Computed values

Ru2HfIn (P4/mmm, #123); DFT (r2SCAN); ε_2^inter(3 eV) 17; ε_2^inter(5 eV) 14
LaAl2 (P63/mmc); DFT (r2SCAN); ε_2^inter(0.5 eV) 68; ε_2^inter(0.75 eV) 49; ε_2^inter(1 eV) 39; ε_2^inter(1.25 eV) 36; ε_2^inter(1.5 eV) 34; ε_2^inter(2 eV) 30
SrTaRuAs2 (I-4m2, #119); DFT (r2SCAN); ε_2^inter(3 eV) 11; ε_2^inter(5 eV) 7.7
Zr3NiIr2InGa2 (Amm2, #38); DFT (r2SCAN); ε_2^inter(3 eV) 18; ε_2^inter(5 eV) 13
SrAgIn3 (Cmcm); DFT (r2SCAN); ε_2^inter(3 eV) 13; ε_2^inter(5 eV) 3.3
BaAu2Ga2Sn (P-3m1, #164); DFT (r2SCAN); ε_2^inter(3 eV) 12; ε_2^inter(5 eV) 4.1
Ag2SbAsSe4 (Imma, #74); DFT (r2SCAN); ε_2^inter(3 eV) 28; ε_2^inter(5 eV) 3.0
MnPdGe (P-62m, #189); DFT (r2SCAN); ε_2^inter(0.5 eV) 38; ε_2^inter(0.75 eV) 28; ε_2^inter(1 eV) 29; ε_2^inter(1.25 eV) 25; ε_2^inter(1.5 eV) 21; ε_2^inter(2 eV) 17
La3HfSb5 (P63/mcm); r²SCAN+rVV10; ε_2^inter(3 eV) 16; ε_2^inter(5 eV) 9.4
Ni4B3 (Pnma); DFT (r2SCAN); ε_2^inter(0.5 eV) 60; ε_2^inter(0.75 eV) 36; ε_2^inter(1 eV) 36; ε_2^inter(1.25 eV) 39; ε_2^inter(1.5 eV) 30; ε_2^inter(2 eV) 25
La5Al5Sn (P-6m2, #187); DFT (r2SCAN); ε_2^inter(0.5 eV) 53; ε_2^inter(0.75 eV) 39; ε_2^inter(1 eV) 37; ε_2^inter(1.25 eV) 35; ε_2^inter(1.5 eV) 32; ε_2^inter(2 eV) 24
Cu4ZnAl3 (Pmma, #51); DFT (r2SCAN); ε_2^inter(0.5 eV) 57; ε_2^inter(0.75 eV) 28; ε_2^inter(1 eV) 16; ε_2^inter(1.25 eV) 21; ε_2^inter(1.5 eV) 35; ε_2^inter(2 eV) 39
FeIr6Ga (P4/mmm); DFT (r2SCAN); ε_2^inter(3 eV) 14; ε_2^inter(5 eV) 8.8
MgPtSe2 (Immm); r²SCAN+rVV10; ε_2^inter(3 eV) 12; ε_2^inter(5 eV) 6.6
Zr6RuO (P-1); DFT (r2SCAN); ε_2^inter(0.5 eV) 67; ε_2^inter(0.75 eV) 45; ε_2^inter(1 eV) 36; ε_2^inter(1.25 eV) 32; ε_2^inter(1.5 eV) 31; ε_2^inter(2 eV) 25
Mg4Ni3Pd (R-3m, #166); DFT (r2SCAN); ε_2^inter(0.5 eV) 40; ε_2^inter(0.75 eV) 29; ε_2^inter(1 eV) 22; ε_2^inter(1.25 eV) 19; ε_2^inter(1.5 eV) 16; ε_2^inter(2 eV) 12